[RPBE ΔSCF on r2SCAN+rVV10 geometries] pristine W(110), C atom (in C2H5; bonded to 3 H and C, and to W of the surface) of reacted ZnEt2 (split into C2H5Zn (on W) and C2H5 (on W)), coverage 0.88 per nm² (remark: its lab check passed, but had no case like this; other products may be lower): E_B(C 1s) (E_F = 0, calibrated to one experimental line) = 284.97 eV
[DD-r2SCAN] m-HfO2, Li_Hf center, net spin 3 μB at charge +2 and 2 μB at charge +1 (remark: the same atoms are lower as another defect; the spin is unsure; such values missed their lab check): vertical transition energy for radiative electron capture, initial charge state +2 = 4.49 eV
[DFT (r2SCAN)] InGaZnO4 (amorphous), Ga atom (bonded to 5 O; 3.35 Å from the defect) at an O vacancy holding one H (charge +1; as H on metal; the missing O was bonded to 1 In, 1 Ga and 1 Zn; nearest metals Zn at 2.0 Å, Ga at 2.0 Å, In at 2.5 Å, Ga at 2.7 Å and Ga at 3.1 Å) (remark: not checked against measurements; a learned potential made the glass; without the cell's charged background, about 0.2 eV higher per unit of positive charge; with the core hole its sign may differ): Ga 1s XPS binding energy shift (initial-state approximation) referenced to the mean of all Ga sites in the defect-free film = -0.02 eV, initial-state ΔBE(Ga 1s) vs. the same atom without the defect = 0.07 eV
[DFT (r2SCAN)] beta-Ga2O3, Ta_Ga center, on the 4i site with 6 O neighbours at a mean 2.00 Å: nearest-neighbour Ta–O distance, charge state +2 = 1.93 angstrom, Ta dopant offset from the lattice site at q = +2 = 0.07 angstrom, nearest-neighbour Ta–O distance, charge state +1 = 1.96 angstrom, Ta dopant offset from the lattice site at q = +1 = 0.05 angstrom
[r2SCAN+rVV10] FSG dielectric (SiOF) with [F] = 7 at.% (Si36F8O68), one NH3 molecule, at one cell's lowest site, centred 2.38 Å from the nearest atom of the undisturbed glass, closest contact N to Si 2.05 Å (remark: not checked against measurements; the glass is a bond-switching model): energy of solution from the gas phase (negative if energetically favourable) = -0.63 eV, zero-point energy correction to the solution energy = 0.16 eV
[HSE06 on r2SCAN+rVV10 geometries] wurtzite MgO with 3 Be for Mg in 16 formula units, one quasi-random cell, stress-free (remark: not checked against measurements; the wurtzite cell's phonons weren't tested): energy relative to the rock-salt phase = 18.7 meV per formula unit
[hybrid DFT (HSE06)] hexagonal BN, Ba_B center (remark: the host's gap may be too narrow; not checked against measurements): acceptor level (0/-) above E_v = 2.10 eV, acceptor level (0/-) below E_c = 3.42 eV
[r2SCAN-D4//ωB97X-D3(BJ)] gas-phase oxidative addition Rh(hfac)(CO) + SiH4 → RhH(SiH3)(hfac)(CO), hfac: hexafluoroacetylacetonate (remark: the same calculation in ωB97M-V missed its lab check on transition metals' reaction enthalpies): ΔH_rxn at 298 K = -186.5 kJ mol⁻¹
[ωB97M-V//ωB97X-D3(BJ)] electron-attachment-induced NH2 loss from gas-phase GeF(NH2)2 giving GeF(NH2)⁻ (remark: not checked against measurements): thermodynamic threshold (T = 0 K) = 1.21 eV
[r2SCAN + dilute-defect thermodynamics] TiAl2 (Cmmm), V_Al center, site of multiplicity 4 and symmetry m2m, with the a axis shorter than b (remark: this method missed its lab check on diffusion in compounds; uses lower magnetic states in which it wasn't relaxed): effective formation energy at 300 °C in the stoichiometric crystal = 2.40 eV, apparent defect formation energy at 300 °C, 0.2 at.% excess Al = 2.78 eV, apparent defect formation energy at 300 °C, 0.2 at.% excess Ti = 2.01 eV
[r2SCAN+rVV10] m-ZrO2 (110) slab in vacuum (P21/c, 8 cation layers), at -3% biaxial strain, bare (remark: not checked against measurements): tension-positive in-plane stress of the strain-matched bulk in the direction of the 5.13 Å cell edge = -7.01 GPa, σ_22 for bulk material strained to match the film (axis 2 in-plane and perpendicular to the 5.13 Å cell edge, tension positive) = -13.47 GPa, absolute value of the bulk shear stress τ_xy at the film's strain (x along the 5.13 Å lattice vector, z along the film normal) = 0.85 GPa, in-plane surface stress τ in the direction of the 5.13 Å cell vector (positive in tension) = -4.12 N/m, surface stress τ transverse to the 5.13 Å unit-cell edge (τ > 0 tensile) = 0.49 N/m, abs. shear surface stress (along the 5.13 Å cell axis) = 0.71 N/m
[scalar-relativistic Hartree-Fock] pair of neutral Kr and In atoms in vacuum, lowest electronic state found, classical scattering by the repulsive part of the potential, by centre-of-mass energy (remark: not checked against measurements): diffusion cross section at 100 eV = 5.16 Å², diffusion cross section at 300 eV = 3.17 Å², diffusion cross section at 1000 eV = 1.77 Å², diffusion cross section at 3000 eV = 0.922 Å²
[r2SCAN+rVV10] initially clean Cu(111) after adsorption of 6.1 Cl atoms per nm², removal of one surface atom as CuCl(g), 0.66 nm² cell (remark: not checked against measurements; an upper bound): removal energy at the easiest site found, with any ligands taken from the surface = 4.58 eV
[scalar-relativistic r2SCAN] an isolated pair of neutral Ge and Os atoms, lowest electronic state found, spin-unrestricted: S² expectation value at an internuclear distance of 0.8 Å = 0.00, S² expectation value at an internuclear distance of 0.9 Å = 0.00, S² expectation value at an internuclear distance of 1 Å = 0.00, S² expectation value at an internuclear distance of 1.1 Å = 0.00, S² expectation value at an internuclear distance of 1.2 Å = 0.00, S² expectation value at an internuclear distance of 1.3 Å = 0.49
[PBE0-D3(BJ)//ωB97X-D3(BJ)] gas-phase dissociation SnH2Me → SnHMe + H (remark: not checked against measurements): bond dissociation energy (BDE) at 0 K = 2.00 eV
[transition-state theory on rev-vdW-DF2//r2SCAN+rVV10] bare Ru(0001) surface, reaction SiMe2(C2H4CF3)(NMe2) → SiMe2(C2H4CF3)* + NMe2* (SiMe2(C2H4CF3)(NMe2) = (dimethylamino)dimethyl(3,3,3-trifluoropropyl)silane), 1.01 nm² cell, gas at 10 Pa (remark: this method missed its lab check on sticking probabilities; crowded by its periodic images; the product can fall back, so it assumes a further step that takes 1 s; with estimated vibrations): log₁₀ of the net reaction rate per surface site (s⁻¹) at 150 °C, side reactions ignored = -0.9, log₁₀ of the net reaction rate per surface site (s⁻¹) at 250 °C, side reactions ignored = -1.4, log₁₀ of the net reaction rate per surface site (s⁻¹) at 350 °C, side reactions ignored = -1.9, log₁₀ of the net reaction rate per surface site (s⁻¹) at 450 °C, side reactions ignored = -3.5
[DFT (r2SCAN)] tetragonal (P42/nmc) Hf0.5Zr0.5O2 with Mg on 3.12% of the cation sites, compensating vacancies on 1.56% of the O sites and uncompensated vacancies on 3.12% of the O sites, stress-free, one quasi-random Zr16Hf15MgO61 cell (remark: not checked against measurements; the tetragonal cell is distorted, and is tetragonal only on average): minimum pseudocubic lattice parameter = 5.080 angstrom, intermediate pseudocubic lattice parameter = 5.091 angstrom, max(a_pc, b_pc, c_pc) = 5.173 angstrom
[LAK on r2SCAN geometries] amorphous In-Ga-Zn oxide (In:Ga:Zn = 2:1:1), Zn atom (bonded to 3 O; to 4 O without the defect; 2.53 Å from the defect) at interstitial H (charge -1; as a hydroxyl; nearest metals Zn at 2.5 Å, Zn at 2.6 Å, In at 2.6 Å, In at 2.8 Å and Ga at 2.8 Å) (remark: such values missed their lab check; a learned potential made the glass; metals trap two of the electrons, and in HSE06 such forms are almost never as stable as charge +1; includes a lasting rearrangement of the glass): ⁶⁷Zn NMR quadrupolar coupling parameter C_Q = -19.4 MHz
[HSE06-D3(BJ)//r2SCAN+rVV10] otherwise H-terminated Si(001)-(2×1), reaction Si3H8(g) → SiH(SiH3)2* + H* (dissociative adsorption; SiH(SiH3)2 goes to the Ge atom and H to the Si atom) at the two atoms of one dimer (bare Si and bare Ge), 2.36 nm² cell (remark: not checked against measurements): precursor-state adsorption energy before reaction (negative = bound) = -0.84 eV, E_rxn (product vs. separated reactants) = -2.64 eV
[r2SCAN+rVV10] a free-standing (100) film of 6 cation layers cut from polar orthorhombic (Pca21) Hf0.5Zr0.5O2, polar axis c, Hf and Zr in alternate planes, 1×2 cell, bare, doped with 1 Sr for Hf and 1 O vacancy per 51 Å² cell, dopants in the middle layers (remark: not checked against measurements; its sign can depend on which middle layer the dopants took): dopant-induced change in the vacuum energy difference across the slab (surface with higher E_vac before doping minus the opposite surface) = -0.61 eV
[ωB97X-D3(BJ)] the transition state of the gas-phase abstraction Ru(CH3)Cp(CO)2 + H → Ru(CH2)Cp(CO)2 + H2, doublet path: breaking C–H bond length = 1.36 angstrom, C-H Mayer bond order (breaking bond) = 0.48, d(H–H) of the forming bond = 0.95 angstrom, Mayer bond-order index for the developing H-H bond = 0.48
[hybrid DFT (HSE06)] CaF2 (Fm-3m), V_F center, in its lowest form at each charge (remark: not checked against measurements): relaxation volume in charge state 0 = 1.1 Å3
[scalar-relativistic ωB97M-V] pair of neutral S and Sb atoms in vacuum, lowest electronic state found, head-on collision, by centre-of-mass energy (remark: not checked against measurements): apsis of the collision at 1000 eV = 0.577 angstrom, apsis of the collision at 3000 eV = 0.3881 angstrom
[PBEsol on r2SCAN+rVV10 geometries] freestanding corundum-type Al2O3 (α phase, R-3c) nanosheet with (0001) faces and a thickness of 8 cation layers, indexed on a 4.8 × 4.8 × 13.0 Å cell, with 1 H2O taken up on each face per 20 Å² cell (remark: the same calculation in r2SCAN+rVV10 missed its lab check): specific surface energy (mean of both faces, relative to the crystal and free H2O at 0 K) = 0.60 J/m^2, total-energy change on adsorption per H2O added to the pristine slab (negative if stabilizing) = -1.532 eV